Calculated properties

4H-silicon carbide, Mo_{Si}, 4H polytype, charge 0, spin 1, on the quasi-cubic site of Si, about C3v symmetry, nucleus: C with 4 Si at 1.88 to 1.89 Å, 4.86 Å from the atom with the most spin, mean of 3 alike by DFT-HSE06 -> A(¹³C) principal value (smallest in magnitude) 1.08 MHz, intermediate-magnitude principal value of the ¹³C hyperfine tensor 1.11 MHz, largest-magnitude principal component of the carbon-13 HFC tensor 2.05 MHz, core polarisation term of the ¹³C isotropic HFCC -0.14 MHz